{"formula": "BiInSe3", "sg": "R3m", "case": "holes", "xc": "HSE06 + SOC", "maximum S²σ/τ at 300 K for abs(S) ≥ 100 μV/K [×10¹⁰ W/(m K² s)]": 3.0, "maximum S²σ/τ at 600 K for abs(S) ≥ 100 μV/K [×10¹⁰ W/(m K² s)]": 19}